When Zn5Rh2Sc (space group R-3m) is calculated with DFT (r2SCAN), the ΔE_f is -0.36 eV per atom.

When WTaNaO6 (space group Imma) is calculated with DFT (r2SCAN), the atomic volume is 15.4 Å3/atom.

We ran r2SCAN+U on W2O5 (space group C2/c) and found that its atomic volume is 11.8 Å3/atom.

When anosovite-type Ta3N5 is calculated with r2SCANh, the calculated bandgap is 2.23 eV.